Calculated properties

G0W0@ωB97X-D3(BJ)//ωB97X-D3(BJ) gives gaseous MnCp(CO)(NH3) (name: ammine(carbonyl)(cyclopentadienyl)manganese) (remark: not checked against measurements; a ground state's spin is unsure) a vertical ionization energy from occupied level 13 (counted from the HOMO, degenerate levels as one) of 13.5 eV, a vertical ionization energy from occupied level 14 (counted from the HOMO, degenerate levels as one) of 13.7 eV, a vertical ionization energy from occupied level 15 (counted from the HOMO, degenerate levels as one) of 14.0 eV, a vertical ionization energy from occupied level 16 (counted from the HOMO, degenerate levels as one) of 16.9 eV, a vertical ionization energy from occupied level 17 (counted from the HOMO, degenerate levels as one) of 17.1 eV and a vertical ionization energy from occupied level 18 (counted from the HOMO, degenerate levels as one) of 17.2 eV. HSE06 on r2SCAN geometries gives a Zn atom (neighbours O at 1.87 and 1.90 Å; nearest metal Zn at 2.64 Å; 2.28 Å from the defect) with the most spin in its sphere at an O vacancy holding one H (charge 0; as H on metal; the missing O was bonded to 1 In and 3 Zn; nearest metals Zn at 2.0 Å, Zn at 2.3 Å, Zn at 2.3 Å, In at 2.4 Å and Zn at 2.7 Å) in amorphous In-Zn oxide (In:Zn = 1:2) (remark: not checked against measurements; a learned potential made the glass; it may ionize in a larger cell; the isotropic part lacks core polarization; this form is never the stable one in HSE06) an a_iso(⁶⁷Zn) of 321 MHz, a principal value of A(⁶⁷Zn) with the smallest magnitude of 308 MHz, a ⁶⁷Zn hyperfine principal value (intermediate in magnitude) of 315 MHz and a principal value of A(⁶⁷Zn) with the largest magnitude of 341 MHz. r2SCAN ΔSCF on r2SCAN+rVV10 geometries gives a surface O atom (bonded to H and Si, and to Si of the adsorbate; donating an H bond to O; 0.1 Å above the adsorbate-free surface's top heavy atom) beside intact adsorbed SiCl2 on (0001) surface of α-quartz (SiO₂) with 9.7 geminal silanol groups per nm² (coverage 0.70 per nm²) (remark: its lab check passed, but had no case like this) an O 1s BE (vs. E_vac of the adsorbate-free surface, one-point calibration to experiment) of 539.17 eV, an EB(O 1s) − EB(substrate O 1s) of 1.16 eV, an initial-state component of the O 1s binding energy shift with respect to the substrate line of 1.31 eV and a final-state contribution to the O 1s core-level shift relative to the substrate peak of -0.15 eV. RPBE//rev-vdW-DF2 gives SiH3SiH2 adsorbed on Ni-terminated δ-Ni2Si(100) (axes b < a < c) precovered with 2.9 CH2CHCH2 per nm² (1.05 nm² cell) (remark: the same calculation in rev-vdW-DF2 missed its lab check on clean surfaces; the layer rearranges into a higher form than its reference, and a lower one may exist; an adsorbate has partly split) a formation energy referenced to gas-phase SiH₄ and H₂ of -0.47 eV. DD-RSH-CAM predicts that an Au dopant on an As site in As₂Se₃ [C2/m, monoclinic] (on the 4i site with 3 Se neighbours at a mean 2.47 Å) has a dNN(Au–Se) at q = -2 of 2.45 Å and a magnitude of the Au displacement from its lattice site for defect charge -2 of 1.08 Å. DFT (r2SCAN) predicts that a Ga atom (with a share of the trapped electrons; neighbours O at 1.84, 1.92 and 1.95 Å; nearest metal Ga at 2.47 Å; 1.65 Å from the defect) at an O vacancy with one H 2.8 Å away (charge -1; as H on metal; the missing O was bonded to 3 Ga; the metals nearest to the vacant site are Ga at 1.5 Å, Ga at 1.6 Å, Ga at 2.3 Å, Ga at 2.9 Å and Ga at 3.1 Å) in amorphous Ga-Zn oxide (Ga:Zn = 5:1) (remark: such values missed their lab check; a learned potential made the glass; metals trap two of the electrons) has a ⁷¹Ga quadrupole coupling C_Q (eQV_zz/h) of -26.2 MHz and an EFG asymmetry parameter η of 0.40. HISS predicts that a N dopant on an O site in cubic Sc₂O₃ (net spin 1 μB at charge +2 and 0 μB at charge +1) (remark: such values missed their lab check) has a vertical photoluminescence energy for electron capture at charge +2 of 2.80 eV, an E_opt (vertical), electron photoionization to the conduction band from charge +1 of 5.64 eV, a vertical PL energy, valence band hole captured by the defect at q = +1 of 1.02 eV and an E_opt (vertical), hole photoionization to the valence band from charge +2 of 3.85 eV. HSE06 on r2SCAN+rVV10 geometries gives polar orthorhombic HfO₂ (space group 29) with cation-site Nd at 6.25% and compensating O vacancies on 1.56% of the O sublattice (clamped to the polar phase's (111) plane at -2% biaxial strain, in its own lowest orientation, one quasi-random Hf30Nd2O63 cell) (remark: not checked against measurements) a relative energy (polar Pca2_1 film = 0) of -1.1 meV per formula unit.